Computed values

At the PET-OMat-S (machine-learned potential) level, a neutral Rh-on-Hf antisite in Hf2V3Rh in R-3m (24-atom cell, from the pure elements) shows a formation energy of 0.3 eV. According to hybrid DFT (HSE06), Vac_Pt× (12-fold site) in YPt3P in Pm (30-atom supercell, referenced to the pure elements) (remark: doubtful: it includes the strain energy of another functional's geometry) has a formation energy of 2.1 eV. At the PET-OMAD-S (machine-learned potential) level, Vac_Ge× in Sr4GeS5 in I4 (40-atom supercell, referenced to the pure elements) shows a formation energy of 1.5 eV. At the hybrid DFT (HSE06) level, In_i× in InGa6P7 in P1 (28-atom supercell, referenced to the pure elements) (remark: doubtful: it includes the strain energy of another functional's geometry) shows a formation energy of 5.1 eV. At the r2SCAN+D4 level, Vac_As× (site 2 of 3) in GaAl6P4As3 in R3m (42-atom supercell, referenced to the pure elements) shows a formation energy of 4.5 eV. According to DFT (r2SCAN), Vac_Si× (site 4 of 6) in ordered Ge0.5Si3Sn0.5C3 in Cm (42-atom supercell, referenced to the pure elements) has a formation energy of 5.7 eV. According to hybrid DFT (HSE06), Vac_Ni× (next to 4 Al and 8 Pt) in Pt4Ni3Al2 in C2/m (36-atom supercell, referenced to the pure elements) (remark: doubtful: it includes the strain energy of another functional's geometry) has a formation energy of -3.6 eV. At the DFT (PBEsol) level, Li_i× in Na2NiH4 in I4/mmm (35-atom supercell, referenced to the pure elements) shows a formation energy of 1.1 eV. According to DFT (r2SCAN), a neutral Cu vacancy (next to 2 Co, 3 Cu and 7 Ni) in CoNi4Cu3 in P2/m (32-atom cell, from the pure elements) has a formation energy of 1.4 eV. At the optB88-vdW level, a neutral Se vacancy (site 8 of 9) in Hf4TaSSe9 in P1 (30-atom cell, from the pure elements) (remark: doubtful: it includes the strain energy of another functional's geometry) shows a formation energy of 2.9 eV. According to DFT (PBEsol), Va_Mo× (site 2 of 3) in VMo3Ga2C2 in P3m1 (32-atom supercell, referenced to the pure elements) has a formation energy of 1.3 eV. According to MS0, Vac_Nb× (site 3 of 3) in Nb5Ir7 in Pmm2 (24-atom host supercell, Ir-rich regime) (remark: doubtful: it includes the strain energy of another functional's geometry) has a formation energy of 2.5 eV. At the DFT (r2SCAN) level, Sn_Rh× in HfRhPdSn in F-43m (32-atom supercell, referenced to the pure elements) shows a formation energy of 2.9 eV. At the DFT (r2SCAN) level, a neutral Zr interstitial in Ba3ZrTi2O9 in Amm2 (30-atom cell, from the pure elements) shows a formation energy of 6.4 eV. At the DFT (PBEsol) level, Vac_S× (site 2 of 2) in Ge7S2Se3Te2 in Cm (42-atom supercell, referenced to the pure elements) shows a formation energy of 1.9 eV. At the mBEEF level, a neutral B vacancy in CrGaB2O6 in R-3 (40-atom cell, from the pure elements) (remark: doubtful: it includes the strain energy of another functional's geometry) shows a formation energy of 8.7 eV. At the vdW-DF-C09 level, Vac_Mg× (next to 5 Al, 8 Mg and 1 Sr) in SrMg7Al5 in Cm (26-atom supercell, referenced to the pure elements) (remark: doubtful: it includes the strain energy of another functional's geometry) shows a formation energy of 1.0 eV. At the DFT (PBEsol) level, a neutral In vacancy (site 1 of 2) in CsKIn2I4 in P2/m (32-atom cell, from the pure elements) shows a formation energy of 0.8 eV. According to DFT (r2SCAN), Vac_Y× (site 3 of 3) in ordered Y3Sc0.5Ga0.5N4 in R-3m (48-atom supercell, referenced to the pure elements) has a formation energy of 9.4 eV. At the hybrid DFT (HSE06) level, Vac_In× (next to 4 P) in ordered In0.25Ga0.75P0.875As0.125 in Cm (32-atom supercell, referenced to the pure elements) (remark: doubtful: it includes the strain energy of another functional's geometry) shows a formation energy of 4.8 eV. At the PET-OMAD-S (machine-learned potential) level, Nb_Zr× in ordered ZrTa0.5Nb0.5Te4 in P-3m1 (36-atom supercell, referenced to the pure elements) (remark: doubtful: it includes the strain energy of another functional's geometry) shows a formation energy of 1.5 eV. At the MACE-MPA-0 (machine-learned potential) level, Ta_Pt× (site 4 of 4) in Y2TaPt9 in P4/mmm (24-atom supercell, referenced to the pure elements) shows a formation energy of 1.1 eV. According to DFT (PBEsol), Sn_i× in Au3Ag7Sn in P3m1 (33-atom supercell, referenced to the pure elements) (remark: doubtful: the cells may differ in a second way, such as a distortion that only some of them made, so their differences needn't come from the stated change) has a formation energy of -0.9 eV. According to PET-OMat-S (machine-learned potential), Vac_Mo× (next to 4 S and 2 Se) in TiMo3S7Se in Pm (24-atom supercell, referenced to the pure elements) (remark: doubtful: it includes the strain energy of another functional's geometry) has a formation energy of 5.7 eV. According to DFT (PBEsol), Cu_i× in AgCu8Se6 in R-3 (30-atom supercell, referenced to the pure elements) has a formation energy of 0.3 eV. According to hybrid DFT (HSE06), Vac_La× (16-fold site) in La5Ru3Ga2 in I2_13 (40-atom supercell, referenced to the pure elements) (remark: doubtful: it includes the strain energy of another functional's geometry) has a formation energy of 3.1 eV. At the PET-OMat-S (machine-learned potential) level, H_i× in SrBeAsH in P4/nmm (32-atom supercell, referenced to the pure elements) shows a formation energy of 1.2 eV. According to MACE-MPA-0 (machine-learned potential), a neutral Se interstitial in AlSbSe4 in C2/m (36-atom cell, from the pure elements) (remark: doubtful: it includes the strain energy of another functional's geometry) has a formation energy of 0.3 eV. At the DFT (PBEsol) level, a neutral Sn vacancy in Pt4GaSn in P4/mmm (24-atom cell, from the pure elements) shows a formation energy of 4.2 eV. According to MACE-MPA-0 (machine-learned potential), Se_Te× in Cu3NbSe3Te in R3m (32-atom supercell, referenced to the pure elements) has a formation energy of -0.4 eV. At the DFT (PBEsol) level, N_Si× in Ti4AuSiN2 in P-6m2 (32-atom supercell, referenced to the pure elements) shows a formation energy of 1.3 eV. According to hybrid DFT (HSE06), Vac_O× (site 2 of 3) in Y2ZrO5 in C2/c (32-atom supercell, referenced to the pure elements) has a formation energy of 6.8 eV.